DFT results

When PbMn2I6 (C2/m, #12) is calculated with SevenNet-l3i5+D3(BJ) (machine-learned potential), the compression modulus is 17 GPa.

When Y5NiAu4 (P4/mmm, #123) is calculated with DFT-PBEsol, the compression modulus is 96 GPa.

When ScGe (P21/m) is calculated with DFT-r2SCAN, the compression modulus is 97 GPa.

When ordered ZrIn0.5Al0.5 (P4/mmm, #123) is calculated with DFT-PBEsol, the compression modulus is 107 GPa.

When InGa4PAs4 (Imm2, #44) is calculated with DFT-PBEsol, the compression modulus is 69 GPa.

We ran DFT-r2SCAN on fcc lanthanum (Fm-3m, #225) and found that its compression modulus is 23 GPa. Experiment gives it a bulk modulus of 23.1 GPa (fcc).

We ran DFT-PBEsol on HfCo2Ga (P63/mmc, #194) and found that its compression modulus is 183 GPa.

We ran SevenNet-0 (machine-learned potential) on Cr3CN (Cmcm, #63) and found that its compression modulus is 302 GPa.

When YSc2Al2N5 (C2/m) is calculated with SevenNet-0 (machine-learned potential), the compression modulus is 207 GPa.

We ran PET-MAD-S 1.6 (machine-learned potential) on PdGaF6 (P-1) and found that its compression modulus is 42 GPa.

When PdPt3Te5Se3 (R3, #146) is calculated with MACE-MPA-0 (machine-learned potential), the compression modulus is 74 GPa.

When YCu2Si2 (Fmmm, #69) is calculated with DFT-PBEsol, the compression modulus is 129 GPa.

When CuAgAl2S2Te2 (P1, #1) is calculated with WC, the compression modulus is 66 GPa.

When Na2HgF4 (C2/m, #12) is calculated with SevenNet-0 (machine-learned potential), the compression modulus is 39 GPa.

When TiMoCoAl (F-43m, #216) is calculated with DFT-r2SCAN (remark: doubtful), the compression modulus is 167 GPa.

We ran HISS on AgAu3Sn4Sb4 (P-43m) and found that its compression modulus is 69 GPa.

When Ta5Nb4Pt (P4/mmm, #123) is calculated with PET-OMat-S (machine-learned potential), the compression modulus is 186 GPa.

When Ti3Cr3Si2 (R32) is calculated with MACE-MPA-0 (machine-learned potential), the compression modulus is 185 GPa.

When Cu2AlGaSe2Te2 (C2) is calculated with DFT-PBEsol, the compression modulus is 64 GPa.

We ran DFT-PBEsol on Y4BSe3 (Cmmm, #65) and found that its compression modulus is 83 GPa.

We ran DFT-PBEsol on InNO2 (P3121, #152) and found that its compression modulus is 23 GPa.

We ran MACE-MPA-0 (machine-learned potential) on MnP-type molybdenum monoarsenide (Pnma, #62) and found that its compression modulus is 195 GPa.

When Ca3ZrPd4 (P4/mmm, #123) is calculated with DFT-PBEsol, the compression modulus is 74 GPa.

We ran SevenNet-0 (machine-learned potential) on Ca2WO5 (C2, #5) (remark: doubtful: it relaxed to a cell whose proportions differ from the given one's by over 8%) and found that its compression modulus is 87 GPa.